When rhombohedral AgBiS₂ (#166) is calculated with r2SCAN+rVV10, the shear modulus G is 21 GPa and the tensile modulus is 58 GPa.
We ran DFT (r2SCAN) on tetragonal CeB₄C₂ (#139) and found that its shear modulus G is 196 GPa and its tensile modulus is 456 GPa.
We ran DFT (r2SCAN) on Li2TcF6 (P-31m) and found that its shear modulus G is 41 GPa and its tensile modulus is 102 GPa.
When trigonal AcAl₂Ge₂ (#164) is calculated with DFT (r2SCAN), the shear modulus G is 36 GPa and the tensile modulus is 92 GPa.
When CsAgCl3 (I4/mcm) is calculated with DFT (r2SCAN), the shear modulus G is 6 GPa and the tensile modulus is 15 GPa.
When ScMg5Au4 (Pmn21) is calculated with DFT (r2SCAN), the shear modulus G is 29 GPa and the tensile modulus is 77 GPa.
We ran DFT (PBE) on rhombohedral GdNiCu₂ (#166) and found that its shear modulus G is 40.4 GPa and its tensile modulus is 107 GPa.
When rhombohedral Ce₇O₁₂ (#148) is calculated with DFT (r2SCAN), the shear modulus G is 59 GPa and the tensile modulus is 157 GPa.
We ran DFT (r2SCAN) on orthorhombic NaPd₃Si₂ (#44) and found that its shear modulus G is 51 GPa and its tensile modulus is 134 GPa.
We ran DFT (r2SCAN) on rhombohedral Al₃NSO₆ (#160) and found that its shear modulus G is 104 GPa and its tensile modulus is 264 GPa.
We ran DFT (r2SCAN) on orthorhombic NaLiTa₂S₄ (#58) and found that its shear modulus G is 58.8 GPa and its tensile modulus is 145 GPa.
When Gd3Pd6Si4 (Cmmm) is calculated with DFT (r2SCAN), the shear modulus G is 37.4 GPa and the tensile modulus is 102 GPa.